gas-phase dissociation 1,2,4,5-C6H2F4⁻ → C6HF4⁻ (SMILES Fc1[c]c(F)c(F)cc1F) + H, parent molecule: 1,2,4,5-tetrafluorobenzene
functional: ωB97M-V//ωB97X-D3(BJ)
remark: not checked against measurements; the ion is at best metastable
fragmentation energy at 0 K: 1.85 eV

threefold-coordinated Si atom with three O neighbors and a dangling bond in the vicinity of the nitrided-SiO2/Si(001) interface, 5.8 Å into the amorphous SiO2 from interface 1, total charge 0, reaction: Si• + H2 → Si-H + H
functional: RPBE
remark: one path at one site in one model; the same calculation in HSE06 missed its lab check
initial-state energy relative to the isolated neutral dangling bond and gas-phase H2: 0.90 eV
ETS − E(DB⁰) − E(H2, gas): 1.32 eV
energy of the reaction-path end point relative to the neutral dangling bond and H2 at infinite separation: 1.19 eV
reaction energy for infinitely separated reactants and products: 0.71 eV

bare Mo(110) surface, dicarbonyl(methylcyclopentadienyl)(nitrosyl)molybdenum adsorbed on a full inhibitor layer of bis(dimethylamino)dimethylsilane (bound by SiMe2(NMe2)2 → SiC6H17N2* + ½ H2; 2.0 per nm²), less one molecule per cell,, A = 1.54 nm² per cell
functional: r2SCAN+rVV10
remark: the adsorbed molecule has taken so much charge that it has all but reacted
nearest-neighbour distance from the molecule's C to surface Mo: 2.17 Å
nearest-neighbour distance from the molecule's N to surface Mo: 2.11 Å
vertical position of the precursor's Mo atom relative to the topmost non-hydrogen atom of the unperturbed layer, positive above: -2.4 Å
Bader net charge of the adsorbate: -3.41 e

OH⁻ attack on a Ge(OH)3-SiH3 cluster representing SiGe with Ge–Si bond rupture in aqueous medium, microsolvated by 3 extra waters, 1 mol/L etchant, associative route
functional: ωB97M-V/C-PCM//B3LYP-D4
remark: this method missed its lab check
Gibbs free energy of the reactant complex relative to the separated reactants at 25 °C: 0.0 kJ mol⁻¹
Gibbs energy of activation Δ‡G for TS1 measured from the isolated reactants (formation of the Ge-O bond, 25 °C): 17.8 kJ mol⁻¹
ΔG for forming the first intermediate, an adduct, from the separate reactants at 25 °C: 1.7 kJ mol⁻¹
free energy of the second transition state (Ge–Si bond breaking) relative to the isolated reactants at 25 °C: 60.2 kJ mol⁻¹
G(INT2) − G(separated reactants) at 25 °C (bond broken, new group on the center): 62.6 kJ mol⁻¹
free energy of the H-transfer transition state TS3 relative to the isolated reactants at 25 °C: 70.6 kJ mol⁻¹

process NHBr(g) + e⁻ → NBr(g) + H⁺(g) + 2e⁻
functional: ωB97M-V//ωB97X-D3(BJ)
remark: not checked against measurements
thermodynamic threshold energy at 0 K: 16.88 eV

surface decomposition of SiHN(CH3)2* to SiN(CH3)2* + H* on the Si termination of Mo3Si(110)
functional: harmonic transition-state theory on RPBE//rev-vdW-DF2
log10 of the rate constant of the forward reaction in s⁻¹ at 200 °C: 10.1
log10 of the rate constant of the forward reaction in s⁻¹ at 300 °C: 10.7
log10 of the rate constant of the forward reaction in s⁻¹ at 400 °C: 11.2

displacement of 3 H2O from aqueous [Al(H2O)6]³⁺ by one C6H8N3O2⁻ anion to form [Al(C6H8N3O2)(H2O)3]²⁺, ligand, in any protonation state: L-histidinate
functional: ωB97M-V/C-PCM//B3LYP-D4 with no outer waters
remark: the same calculation in ωB97M-V/SMD missed its lab check
lg K for complex formation at 25 °C: 35.3

the aqueous reaction Si(CH3)(OSiH3)3 + NH2OH → CH4 + Si(ONH2)(OSiH3)3, undissociated molecules at 1 mol/L in pure water, no explicit solvent
functional: PBE0-D3(BJ)/SMD//B3LYP-D4
remark: checked against only a few measurements
Gibbs free energy change for the reaction at 25 °C: -74.4 kJ mol⁻¹

the aqueous cleavage of the Si-Si bond of Si(SiH3)2(OH)-SiH3 (a cluster model of silicon) by water (helped by F⁻), 3 further explicit waters, etchant at 1 mol/L, direct path with no adduct
functional: ωB97M-V/C-PCM//B3LYP-D4
remark: this method missed its lab check; the change with temperature is unreliable
per-bond log10 TST rate (rate in s⁻¹) for 1 M etchant at T = 80 °C: 0.1

Na-Tl compound NaTl [P63/mmc, hexagonal], after r2SCAN structural relaxation
functional: HSE06 + Boltzmann transport with a constant relaxation time
remark: the same calculation in r2SCAN missed its lab check on Hall coefficients for a constant mean free path; so anisotropic that a polycrystal's value can lie far from the mean
low-field Hall coefficient R0 for H ∥ a at T = 295 K: -77.3 ×10⁻¹⁰ m³/C
low-field ordinary RH (295 K, H ∥ c): -19.7 ×10⁻¹⁰ m³/C
ordinary Hall coefficient R0 in the weak-field limit at 295 K, averaged over directions (negative for electron-like carriers): -58.1 ×10⁻¹⁰ m³/C

wurtzite GaN [P63mc], interstitial Ir, net spin 0 μB at charge +1 and 1 μB at charge 0
functional: HSE
(0/+) CTL above the VBM: 2.24 eV
(0/+) CTL below the CBM: 0.98 eV

first transition state in the aqueous cleavage of the Si-H bond of Si(SiH3)(PH2)(OH)-H (a cluster model of silicon with phosphorus) by HF2⁻, 3 further explicit waters, etchant at 1 mol/L, associative path; at this point: Si-F forms
functional: B3LYP-D4/C-PCM
Si–H(leaving group) distance: 1.505 Å
abs(ν_imag): 106 cm⁻¹
interatomic distance r(Si-F) for the developing bond: 2.287 Å
angle between the forming bond and the leaving-group bond: 175 deg

the aqueous equilibrium [In(NH3)3(H2O)3]³⁺ + NH3 ⇌ [In(NH3)4(H2O)2]³⁺ + H2O
functional: r2SCAN-D4/SMD//B3LYP-D4 with 12 explicit outer waters
remark: the same calculation in ωB97M-V/SMD missed its lab check; the method's mean absolute error on like measurements is 1.9 log units
lg K for complex formation at 25 °C: 3.5

zircon-type ZrSiO4, phosphorus substitutional on zirconium
functional: DD-RSH-CAM
P–O nearest-neighbour bond length for charge +1: 1.59 Å
off-center distance of the P dopant, charge state +1: 0.91 Å
P–O nearest-neighbour bond length for charge -1: 1.67 Å
off-center distance of the P dopant, charge state -1: 0.67 Å
P–O nearest-neighbour bond length for charge -2: 1.74 Å
off-center distance of the P dopant, charge state -2: 0.49 Å

niobium nitride Nb4N5 [I4/m, tetragonal], after r2SCAN structural relaxation
functional: LAK
mean Fermi velocity vF: 7.86 ×10⁵ m/s

bare Rh(100) following oxygen adsorption, 7.0 × 10¹⁴ cm⁻² O added, reaction H2O(g) → O(surface) + H2(g), surface area of 1.15 nm² per cell
functional: rev-vdW-DF2//r2SCAN+rVV10
remark: r2SCAN+rVV10 missed its lab check
avg. reaction energy, zero to current coverage: 0.37 eV